Calculated properties

Within PBE, GeSnO4 in Cmmm is found to have a cell parameter a of 6.645 Å, a length of lattice vector b of 6.527 Å, a unit cell dimension c of 3.086 Å, a calculated density of 6.334 g/cm³, an average nearest-neighbor distance of 1.952 Å and an average distance from Ge to its 6 nearest neighbors of 1.946 Å.